Relaxed structures from a DFT study of O on P's site at the In core of the perfect 60° dislocation in InP (F-43m)

They can include metastable forms and reference structures, such as a clean host or a free molecule. Learned potentials proposed many of the starting structures, and made any amorphous part.

The defect in the dipole's cell (In288OP287, charge +1), relaxed in r2SCAN:
576
Lattice="19.6787 -20.5315 -0.9592 23.5939 20.5315 0.4259 0 0 16.707" pbc="T T T"
P 23.934 -3.845 -0.062
In 19.049 -2.979 -0.068
In 26.342 -2.984 -0.057
P 16.708 -3.884 0.039
P 21.713 -7.256 0.123
P 29.1 -7.186 0.139
In 24.118 -6.407 0.091
P 31.583 -3.569 0.093
P 21.518 -17.533 0.212
In 23.977 -16.656 0.204
P 24.142 -14.088 0.224
In 26.589 -13.255 0.229
P 26.659 -10.666 0.192
In 21.779 -9.817 0.2
In 29.098 -9.801 0.216
In 16.904 -6.422 0.207
In 31.528 -6.227 0.192
P 11.418 -0.631 0.241
In 16.809 -16.688 0.272
P 16.95 -14.133 0.339
In 19.346 -13.244 0.264
P 19.379 -10.687 0.261
In 14.613 -9.85 0.398
P 14.546 -7.32 0.409
In 34.214 -2.899 0.41
P 12.229 -10.712 0.535
In 12.06 -3.085 0.454
In 9.824 -6.616 0.643
P 42.139 -0.469 0.586
In 37.483 0.41 0.619
P 35.005 -0.423 0.697
P 7.407 -7.331 0.768
P 9.8 -4.128 0.802
P 38.006 2.935 0.773
In 5.357 -2.929 0.932
In 33.445 4.07 0.944
In 35.856 7.303 0.892
P 33.435 6.576 1.004
P 6.039 -0.446 1.143
In 1.319 0.468 1.108
P 31.085 3.191 1.071
In 31.011 10.686 1.108
In 8.573 0.385 1.164
P 9.213 2.9 1.194
In 28.657 7.356 1.176
P 28.61 9.878 1.208
In 11.793 3.605 1.277
P 11.776 6.254 1.254
P 26.308 6.423 1.303
In 14.188 7.206 1.319
P 14.223 9.823 1.256
P 21.479 9.812 1.342
In 16.655 10.669 1.324
In 23.875 10.696 1.308
P 16.734 13.249 1.327
P 23.953 13.249 1.347
In 26.347 14.156 1.299
P 16.853 2.951 1.441
In 26.444 3.877 1.356
P 19.113 6.384 1.38
In 21.511 7.251 1.368
In 19.179 14.078 1.368
P 19.41 16.638 1.436
P 26.543 16.702 1.396
In 21.863 17.545 1.44
P 14.919 -0.56 1.466
P 24.102 2.963 1.469
In 19.258 3.817 1.47
In 17.258 0.398 1.63
P 22.16 -0.463 1.721
P 29.319 -0.417 1.713
In 24.523 0.428 1.711
P 20.281 -3.851 2.041
In 22.661 -2.99 2.001
In 31.42 0.865 2.022
P 27.678 -3.795 2.071
In 15.498 -3.01 2.109
In 30.121 -2.893 2.115
P 25.378 -7.241 2.191
In 20.487 -6.403 2.205
In 27.799 -6.376 2.208
In 20.357 -16.661 2.307
P 20.525 -14.102 2.347
In 22.943 -13.231 2.313
P 22.996 -10.665 2.289
P 30.299 -10.721 2.322
In 25.419 -9.817 2.271
P 18.108 -7.278 2.295
P 32.742 -7.164 2.308
P 17.937 -17.577 2.353
In 15.805 -13.238 2.437
In 18.186 -9.825 2.353
P 15.802 -10.7 2.473
In 13.358 -6.482 2.512
In 35.214 -6.396 2.457
P 13.217 -3.961 2.521
P 35.4 -3.82 2.51
In 11.037 -9.91 2.646
In 37.923 -3.024 2.581
P 11.009 -7.403 2.715
P 38.571 -0.513 2.707
In 41.019 0.425 2.683
In 34.046 0.679 2.821
In 6.285 -6.438 2.874
In 8.774 -3.174 2.919
In 36.951 3.912 2.87
P 6.371 -3.906 3.001
P 34.555 3.161 3.007
P 37.012 6.44 2.962
In 32.256 7.379 3.11
P 2.446 -0.426 3.193
In 4.918 0.465 3.227
In 29.913 4.054 3.174
P 32.199 9.89 3.19
P 9.526 -0.733 3.283
P 5.481 2.995 3.252
In 7.992 3.799 3.278
P 8.11 6.385 3.282
P 29.862 6.562 3.253
In 10.574 7.188 3.331
In 13.03 10.743 3.339
In 27.44 10.73 3.31
In 13.554 0.252 3.43
P 13.136 2.837 3.388
P 15.451 6.365 3.423
In 25.111 7.28 3.394
P 17.872 9.801 3.424
P 25.062 9.829 3.386
P 27.48 13.265 3.374
In 22.787 14.117 3.442
P 27.641 3.015 3.451
In 15.549 3.776 3.497
In 22.89 3.84 3.547
P 22.732 6.398 3.458
In 17.87 7.223 3.457
In 20.283 10.661 3.463
P 20.375 13.219 3.459
P 23.011 16.669 3.521
In 25.433 17.594 3.495
P 20.513 2.966 3.577
P 18.54 -0.459 3.761
P 25.753 -0.455 3.843
In 20.911 0.421 3.773
In 28.075 0.502 3.764
P 23.933 -3.843 4.116
In 19.05 -2.977 4.109
In 26.341 -2.98 4.124
P 16.71 -3.883 4.216
P 21.713 -7.254 4.301
P 29.094 -7.185 4.314
In 24.118 -6.406 4.267
P 31.577 -3.566 4.268
P 21.517 -17.536 4.39
In 16.808 -16.683 4.448
In 23.976 -16.658 4.382
P 24.14 -14.09 4.401
In 26.587 -13.256 4.405
In 19.346 -13.241 4.44
P 19.379 -10.684 4.437
P 26.649 -10.668 4.368
In 21.779 -9.816 4.376
In 29.084 -9.801 4.391
In 16.906 -6.421 4.384
In 31.52 -6.223 4.367
P 11.418 -0.631 4.421
P 16.95 -14.129 4.515
In 14.62 -9.85 4.575
P 14.549 -7.321 4.586
In 12.058 -3.086 4.631
In 34.203 -2.892 4.585
P 12.239 -10.715 4.713
In 9.82 -6.617 4.822
P 42.14 -0.474 4.766
In 37.471 0.429 4.793
P 7.4 -7.331 4.948
P 34.995 -0.416 4.871
P 38.002 2.949 4.947
P 9.797 -4.129 4.981
In 5.357 -2.931 5.108
In 33.45 4.067 5.119
In 35.86 7.3 5.067
P 31.091 3.186 5.246
P 33.44 6.572 5.18
P 6.04 -0.447 5.319
In 8.575 0.386 5.34
In 1.32 0.463 5.286
In 30.988 10.686 5.297
P 9.216 2.901 5.372
P 11.78 6.257 5.433
In 28.658 7.359 5.356
P 14.251 9.828 5.449
P 28.576 9.882 5.409
In 11.798 3.606 5.455
In 26.445 3.879 5.535
P 26.308 6.425 5.478
In 14.192 7.211 5.494
In 21.514 7.248 5.536
In 16.698 10.671 5.526
In 23.886 10.696 5.474
P 16.739 13.249 5.517
P 23.951 13.248 5.524
In 26.344 14.157 5.47
P 14.921 -0.557 5.644
P 16.854 2.954 5.617
In 19.257 3.822 5.641
P 19.114 6.388 5.556
P 21.495 9.806 5.592
In 19.193 14.039 5.57
P 19.416 16.611 5.632
P 26.543 16.702 5.571
In 21.863 17.539 5.619
P 24.091 2.998 5.669
In 17.261 0.401 5.806
P 22.161 -0.453 5.899
P 29.32 -0.417 5.89
In 24.517 0.452 5.897
P 20.283 -3.844 6.219
P 27.678 -3.798 6.247
In 22.664 -2.983 6.178
In 31.42 0.863 6.205
In 15.499 -3.007 6.285
In 30.119 -2.893 6.294
In 25.416 -9.817 6.449
P 25.376 -7.241 6.368
In 20.488 -6.398 6.383
In 27.797 -6.378 6.385
P 17.936 -17.573 6.528
In 20.356 -16.66 6.483
P 20.524 -14.101 6.523
In 22.942 -13.231 6.49
P 22.994 -10.665 6.466
P 30.286 -10.721 6.493
In 18.189 -9.822 6.531
P 18.11 -7.274 6.473
P 32.733 -7.16 6.48
In 15.807 -13.236 6.615
In 35.201 -6.385 6.632
P 15.806 -10.697 6.652
In 13.36 -6.482 6.687
P 13.22 -3.961 6.697
P 35.392 -3.81 6.683
In 37.91 -3 6.744
In 11.043 -9.91 6.818
P 11.011 -7.404 6.891
P 38.563 -0.495 6.875
In 41.015 0.43 6.856
In 34.046 0.682 7.003
In 6.276 -6.443 7.055
In 8.77 -3.176 7.098
In 36.952 3.916 7.05
P 37.014 6.443 7.141
P 6.365 -3.911 7.179
P 34.557 3.163 7.186
In 29.919 4.05 7.347
In 32.26 7.376 7.285
P 2.447 -0.433 7.372
In 4.918 0.462 7.404
P 5.481 2.992 7.428
P 29.867 6.558 7.427
P 32.207 9.887 7.358
P 9.523 -0.733 7.461
In 7.991 3.797 7.455
P 8.108 6.384 7.458
In 10.571 7.188 7.506
In 13.01 10.748 7.503
In 27.389 10.729 7.515
In 13.56 0.257 7.61
P 13.143 2.842 7.567
P 27.647 3.013 7.626
P 15.454 6.372 7.601
In 17.868 7.23 7.63
In 25.12 7.277 7.568
P 17.938 9.802 7.65
P 24.981 9.822 7.599
P 27.463 13.26 7.551
In 22.791 14.12 7.619
In 15.557 3.783 7.675
P 22.712 6.483 7.669
P 20.4 13.172 7.684
P 23.012 16.666 7.702
In 25.436 17.588 7.674
P 20.516 2.987 7.754
In 22.877 3.892 7.751
In 20.384 10.602 7.771
P 18.547 -0.445 7.939
In 28.077 0.5 7.941
P 25.756 -0.46 8.013
In 20.918 0.435 7.953
P 23.934 -3.843 8.292
In 19.053 -2.967 8.287
In 26.342 -2.984 8.299
In 24.118 -6.406 8.445
P 16.713 -3.875 8.393
P 31.577 -3.566 8.446
P 26.649 -10.668 8.545
P 21.713 -7.253 8.478
P 29.093 -7.186 8.491
In 31.517 -6.222 8.544
P 21.516 -17.534 8.566
In 16.809 -16.683 8.626
In 23.976 -16.657 8.558
P 24.14 -14.089 8.578
In 26.586 -13.256 8.582
In 19.346 -13.241 8.617
P 19.38 -10.684 8.615
In 21.779 -9.815 8.554
In 29.084 -9.801 8.569
In 16.908 -6.415 8.561
P 11.42 -0.631 8.591
P 16.95 -14.129 8.693
In 14.621 -9.847 8.752
P 14.551 -7.317 8.762
In 12.06 -3.085 8.806
In 34.201 -2.89 8.763
P 12.24 -10.713 8.89
P 42.136 -0.468 8.939
In 9.822 -6.617 8.997
In 37.471 0.429 8.973
P 7.403 -7.332 9.122
P 34.996 -0.415 9.051
P 38.003 2.949 9.126
P 9.799 -4.129 9.157
In 35.861 7.303 9.245
In 5.341 -2.949 9.287
In 33.451 4.067 9.297
P 31.092 3.187 9.424
P 33.442 6.572 9.358
P 6.032 -0.461 9.496
In 8.566 0.382 9.517
In 1.318 0.466 9.461
P 9.214 2.897 9.547
In 28.661 7.348 9.529
In 31.003 10.685 9.461
In 11.795 3.605 9.631
P 11.776 6.255 9.608
P 14.213 9.826 9.608
P 28.597 9.872 9.562
In 26.453 3.878 9.709
P 26.309 6.423 9.656
P 19.152 6.477 9.733
In 14.186 7.209 9.671
In 21.514 7.457 9.721
O 21.488 9.822 9.694
In 23.682 10.617 9.663
In 16.638 10.675 9.676
P 23.89 13.178 9.701
P 16.728 13.256 9.68
In 19.168 14.1 9.722
In 26.312 14.108 9.653
P 26.523 16.665 9.749
P 14.938 -0.533 9.822
P 16.887 2.998 9.795
P 24.104 2.98 9.823
In 19.299 3.874 9.825
P 19.402 16.652 9.791
In 21.86 17.548 9.794
In 17.279 0.432 9.985
P 22.162 -0.455 10.075
P 29.321 -0.418 10.067
In 24.523 0.436 10.067
P 20.283 -3.845 10.394
P 27.679 -3.799 10.424
In 22.664 -2.986 10.355
In 31.422 0.861 10.378
P 25.377 -7.242 10.545
In 15.506 -2.991 10.461
In 30.12 -2.894 10.472
P 22.994 -10.665 10.644
In 25.417 -9.817 10.626
P 18.11 -7.273 10.649
In 20.489 -6.398 10.56
In 27.798 -6.379 10.563
P 17.936 -17.574 10.705
In 20.356 -16.66 10.66
P 20.525 -14.102 10.7
In 22.942 -13.231 10.667
P 30.287 -10.722 10.671
In 18.189 -9.821 10.708
P 32.733 -7.16 10.657
In 15.807 -13.236 10.792
P 15.806 -10.697 10.829
In 35.201 -6.386 10.804
In 13.363 -6.475 10.863
P 13.227 -3.952 10.872
P 35.391 -3.81 10.859
In 37.909 -3 10.927
In 11.044 -9.908 10.995
In 41.015 0.43 11.035
P 11.014 -7.4 11.066
P 38.563 -0.495 11.056
In 6.274 -6.445 11.225
In 34.046 0.682 11.183
In 36.952 3.916 11.229
In 8.768 -3.176 11.271
P 37.014 6.443 11.319
P 6.364 -3.912 11.356
P 34.557 3.163 11.364
P 2.445 -0.432 11.543
In 29.919 4.05 11.525
In 32.261 7.377 11.462
P 32.206 9.888 11.532
P 9.518 -0.733 11.637
In 4.917 0.462 11.578
P 5.48 2.992 11.603
In 7.991 3.797 11.63
P 8.108 6.384 11.634
P 29.867 6.558 11.605
In 20.378 10.597 11.623
In 27.383 10.726 11.632
P 13.142 2.843 11.741
In 10.571 7.188 11.684
P 17.932 9.8 11.717
P 24.975 9.818 11.712
In 13.011 10.748 11.684
P 27.462 13.257 11.729
In 13.559 0.258 11.785
P 27.647 3.013 11.804
P 15.452 6.372 11.775
P 22.71 6.475 11.78
In 17.866 7.228 11.82
In 25.118 7.271 11.753
P 20.399 13.167 11.752
In 22.788 14.118 11.798
In 25.434 17.587 11.847
P 20.516 2.985 11.932
In 15.556 3.782 11.853
In 22.878 3.884 11.873
P 23.01 16.665 11.87
P 18.547 -0.446 12.115
In 20.919 0.433 12.127
In 28.079 0.5 12.118
P 25.758 -0.462 12.188
P 23.935 -3.844 12.469
In 19.054 -2.969 12.462
In 26.344 -2.986 12.476
In 24.119 -6.407 12.622
P 16.713 -3.875 12.568
P 31.578 -3.567 12.623
P 21.517 -17.536 12.741
In 23.976 -16.658 12.733
P 26.65 -10.668 12.722
In 21.78 -9.816 12.731
In 29.085 -9.802 12.747
P 21.714 -7.254 12.654
P 29.095 -7.187 12.668
In 16.908 -6.416 12.737
In 31.52 -6.224 12.723
In 16.808 -16.683 12.804
P 24.141 -14.09 12.754
In 26.587 -13.256 12.759
In 19.346 -13.241 12.794
P 19.38 -10.684 12.792
P 11.418 -0.632 12.762
P 16.95 -14.129 12.87
In 14.62 -9.847 12.929
P 14.551 -7.317 12.939
In 34.203 -2.893 12.942
In 12.059 -3.086 12.981
P 12.239 -10.714 13.066
P 42.14 -0.474 13.113
In 9.819 -6.618 13.171
P 34.995 -0.416 13.231
In 37.471 0.429 13.153
P 7.399 -7.333 13.295
P 9.798 -4.129 13.33
P 38.002 2.949 13.305
In 35.86 7.301 13.423
In 5.356 -2.931 13.464
In 33.451 4.067 13.475
P 33.44 6.573 13.535
In 1.32 0.464 13.635
P 31.092 3.187 13.603
In 30.983 10.685 13.626
P 6.037 -0.447 13.673
In 8.571 0.387 13.695
P 9.216 2.901 13.723
In 28.656 7.356 13.702
P 28.57 9.88 13.713
In 11.797 3.608 13.807
P 11.78 6.258 13.783
P 26.307 6.422 13.835
In 14.191 7.211 13.85
P 14.251 9.828 13.769
P 21.493 9.802 13.798
In 16.698 10.672 13.829
In 23.883 10.696 13.849
P 16.739 13.25 13.845
In 26.343 14.156 13.835
In 26.444 3.875 13.884
P 19.114 6.388 13.911
In 21.516 7.244 13.908
P 23.95 13.248 13.877
In 19.194 14.04 13.873
P 19.416 16.612 13.948
P 26.541 16.701 13.927
P 14.921 -0.557 13.997
P 16.853 2.954 13.973
P 24.091 2.987 13.979
In 19.256 3.821 14.006
In 21.862 17.54 13.969
P 29.322 -0.418 14.245
In 17.261 0.401 14.162
In 24.518 0.443 14.234
P 22.161 -0.457 14.251
In 22.664 -2.987 14.531
P 20.283 -3.847 14.571
P 27.681 -3.8 14.601
In 15.498 -3.008 14.639
In 30.122 -2.894 14.65
In 31.421 0.863 14.562
P 25.378 -7.242 14.722
In 20.488 -6.4 14.736
In 27.8 -6.379 14.74
In 20.358 -16.661 14.835
In 22.943 -13.232 14.843
P 22.997 -10.665 14.821
P 30.3 -10.721 14.843
In 25.42 -9.818 14.805
P 18.109 -7.275 14.825
P 32.743 -7.163 14.831
P 17.938 -17.577 14.881
P 20.526 -14.103 14.876
In 18.187 -9.823 14.885
In 15.805 -13.237 14.969
P 15.803 -10.698 15.006
In 13.357 -6.481 15.04
In 35.214 -6.395 14.979
P 13.218 -3.96 15.049
P 35.4 -3.819 15.032
In 37.923 -3.022 15.089
In 11.034 -9.91 15.167
P 11.008 -7.403 15.241
P 38.571 -0.511 15.223
In 41.02 0.426 15.208
In 6.285 -6.438 15.405
In 8.774 -3.174 15.449
In 34.047 0.681 15.364
In 36.952 3.912 15.409
P 6.371 -3.906 15.533
P 34.555 3.163 15.543
P 37.012 6.44 15.498
In 32.256 7.378 15.637
P 2.445 -0.427 15.723
In 29.912 4.054 15.699
P 32.195 9.89 15.699
P 9.524 -0.732 15.813
In 4.917 0.466 15.757
P 5.481 2.995 15.781
In 7.992 3.799 15.807
P 8.11 6.385 15.811
P 29.861 6.563 15.779
In 13.032 10.744 15.85
In 27.439 10.73 15.839
P 13.136 2.838 15.918
In 10.574 7.189 15.86
In 25.111 7.279 15.927
P 17.871 9.801 15.941
P 25.061 9.828 15.923
In 20.282 10.66 15.93
P 27.479 13.264 15.906
In 13.555 0.254 15.96
P 27.642 3.013 15.979
In 15.548 3.777 16.03
P 15.451 6.366 15.953
P 22.732 6.396 15.992
In 17.87 7.224 15.991
P 20.375 13.218 15.977
In 22.786 14.116 15.975
In 25.432 17.594 16.027
P 20.513 2.965 16.108
In 22.89 3.838 16.073
P 23.011 16.669 16.051
P 18.54 -0.46 16.292
In 20.911 0.42 16.306
In 28.074 0.5 16.293
P 25.754 -0.462 16.359
